DFT results

At the SevenNet-0 (machine-learned potential) level, CuPt-ordered GaAlAs2 (R3m) (remark: without LO-TO splitting) shows a highest zone-center phonon of 293 cm⁻¹.
At the PET-OMat-S (machine-learned potential) level, LiPtInPb (F-43m) (remark: without LO-TO splitting) shows a highest zone-center phonon of 228 cm⁻¹.
At the MACE-MPA-0 (machine-learned potential) level, NaLaHf₂Te₆ (Amm2) (remark: without LO-TO splitting) shows a highest zone-center phonon of 163 cm⁻¹.
According to r²SCAN, Al₂NP (R3m) (-0.5% uniaxial strain parallel to [1-100]) (remark: without LO-TO splitting) has a highest zone-center phonon of 662 cm⁻¹.
According to LDA, AlB2-type HfB₂ ((0001) plane strained biaxially by +2.4%) (remark: without LO-TO splitting) has a highest zone-center phonon of 757 cm⁻¹.
At the PET-OMat-S (machine-learned potential) level, GaB₅P₆ (P31m) (remark: without LO-TO splitting) shows a highest zone-center phonon of 784 cm⁻¹.
According to SevenNet-0 (machine-learned potential), Fe₂Co₅Pt₃ (P3m1) (remark: without LO-TO splitting) has a highest zone-center phonon of 313 cm⁻¹.
According to rigid-ion Morse (force field), cubic perovskite CaSnO₃ (remark: without LO-TO splitting) has a highest zone-center phonon of 780 cm⁻¹.